Simulation summary

When an isolated pair of neutral Lu atoms (lowest electronic state found) is calculated with scalar-relativistic r2SCAN, the highest occupied one-electron energy level at an internuclear separation of 0.9 Å is -4.16 eV, the highest occupied one-electron energy level at an internuclear separation of 1 Å is -4.71 eV, the highest occupied one-electron energy level at an internuclear separation of 1.1 Å is -3.61 eV, the highest occupied one-electron energy level at an internuclear separation of 1.2 Å is -3.38 eV, the highest occupied one-electron energy level at an internuclear separation of 1.3 Å is -3.43 eV and the highest occupied one-electron energy level at an internuclear separation of 1.4 Å is -3.21 eV.